At the DFT-HSE06 level, trigonal BaTiTeO6 in P312 shows a theoretical lowest direct bandgap of 4.16 eV.
At the DFT-r2SCAN level, a (20-1) slab of monoclinic LiTi3O6 in Cm shows a γ_surf of 0.94 J/m².
At the DFT-r2SCAN level, rhombohedral GeSe in R3m shows a TDDFT reflectance at 58.4 nm of 6.4 %, a TDDFT reflectance at 30.4 nm of 0.16 %, a 1/α at 58.4 nm (TDDFT) of 28.8 nm and a 1/α at 30.4 nm (TDDFT) of 123.1 nm.
According to phonons alone in r2SCAN, at 300 K, monoclinic Sc5Se6 in C2/m has an electron MFP at 300 K (r²SCAN, incl. SOC correction if any) of 4.9 nm and a phonon-limited electrical resistivity at 300 K of 36.50 μΩ cm.